formula & symmetry & case & method & result \\
\hline
InSb-I & - & uniaxial strain ε = +2.4% along [111] & rev-vdW-DF2 & E_strain 3.769 meV/atom; uniaxial stress (tension positive) 1.400 GPa \\
Ti2PtNiSi4 & Pm & -1% biaxial strain parallel to (001) & PET-OMat-S (machine-learned potential) & E_strain 1.885 meV/atom; mean in-plane stress σ∥ (positive = tensile) -2.010 GPa \\
PdSb2 & C2/c & -3.6% biaxial strain in the (001) plane & r2SCAN & E_strain 25.18 meV/atom; mean in-plane stress σ∥ (positive = tensile) -4.407 GPa \\
YAlO3 & R-3c & +0.5% uniaxial strain along [0001] & PBE & E_strain 0.265 meV/atom; uniaxial stress (tension positive) 1.632 GPa \\
SnPt3S2Se6 & - & sheet, +1.6% uniaxial strain along a shortest lattice vector & PET-OMat-S (machine-learned potential) & E_strain 2.114 meV/atom; uniaxial stress (tension positive) 1.033 N/m \\
Se3Cl2 & P2_1/c & uniaxial strain ε = -2.4% along [100] & LDA & E_strain 1.570 meV/atom; uniaxial stress (tension positive) -0.831 GPa \\
Co2NiSi6 & I4/mmm & uniaxial strain ε = +2% along [100] & GFN1-xTB (tight binding) & E_strain 1.954 meV/atom; uniaxial stress (tension positive) 2.307 GPa \\
cotunnite-type BaH2 & - & uniaxial strain ε = +2.4% along [100] & optB88-vdW & E_strain 1.418 meV/atom; uniaxial stress (tension positive) 1.044 GPa \\
wurtzite AlN & P63mc & +1.6% biaxial strain in the (10-10) plane, other dimensions held & PBE+D3(BJ) & E_strain 7.312 meV/atom; mean in-plane stress σ∥ (positive = tensile) 7.228 GPa \\
westerveldite (FeAs) & - & -2.4% biaxial strain parallel to (010) & MACE-MPA-0 (machine-learned potential) & E_strain 8.387 meV/atom; mean in-plane stress σ∥ (positive = tensile) -4.456 GPa \\
TiSi2O6 & C222 & +3% biaxial strain parallel to (001) & rigid-ion Morse (force field) & E_strain 9.939 meV/atom; mean in-plane stress σ∥ (positive = tensile) 3.394 GPa \\
ScInAlN3 & Imm2 & under uniaxial strain of -1.5% in the [100] direction, other dimensions fixed & PBE & E_strain 3.495 meV/atom; uniaxial stress (tension positive) -6.558 GPa \\
In2Al2PBi3 & Pmm2 & [001]–[100] shear strain: +2.25% & PBEsol & E_strain 1.344 meV/atom; shear stress component 0.611 GPa \\
MgZnSn4O10 & Amm2 & +2% equibiaxial strain in (001), other strain components zero & PET-OMat-S (machine-learned potential) & E_strain 9.657 meV/atom; mean in-plane stress σ∥ (positive = tensile) 5.403 GPa \\
Ti2Nb3VN6 & P3m1 & +3% biaxial strain in the (0001) plane & PET-OMat-S (machine-learned potential) & E_strain 12.33 meV/atom; mean in-plane stress σ∥ (positive = tensile) 7.099 GPa \\
Nb2WMo2 & I4/mmm & uniaxial strain ε = -4.5% along [100] & PET-OMat-S (machine-learned potential) & E_strain 34.40 meV/atom; uniaxial stress (tension positive) -15.00 GPa \\
In5PAs2Sb2 & Cm & -3.6% equibiaxial strain in (010), other strain components zero & PET-OMat-S (machine-learned potential) & E_strain 29.38 meV/atom; mean in-plane stress σ∥ (positive = tensile) -4.446 GPa \\
Sc2AlN3 & I4/mmm & uniaxial strain ε = +2% along [110] & SevenNet-0+D3(BJ) (machine-learned potential) & E_strain 4.427 meV/atom; uniaxial stress (tension positive) 6.664 GPa \\
Mg2TiO4 & P4_122 & -3% biaxial strain parallel to (001) & PET-OMat-S (machine-learned potential) & E_strain 12.52 meV/atom; mean in-plane stress σ∥ (positive = tensile) -6.256 GPa \\
SrCaO2 & R-3m & -1.2% uniaxial strain along [0001] & MACE-MPA-0 (machine-learned potential) & E_strain 1.133 meV/atom; uniaxial stress (tension positive) -1.900 GPa \\
ZrPtS2Se2 & - & isolated sheet, biaxially strained in plane by +1.6% & SevenNet-0 (machine-learned potential) & E_strain 2.824 meV/atom; mean in-plane 2D stress (positive = tensile) 0.732 N/m \\
LaH2F & P6/mmm & uniaxial strain ε = -2% along [11-20] & PW91 & E_strain 2.399 meV/atom; uniaxial stress (tension positive) -1.981 GPa \\
NbW2S6 & - & isolated sheet, uniaxially strained by +2.4% along a shortest lattice vector & PET-MAD-S 1.6 (machine-learned potential) & E_strain 5.798 meV/atom; uniaxial stress (tension positive) 2.493 N/m \\
Sn2GeSi & P-4m2 & +0.5% biaxial strain parallel to (001) & PBEsol & E_strain 0.279 meV/atom; mean in-plane stress σ∥ (positive = tensile) 0.422 GPa \\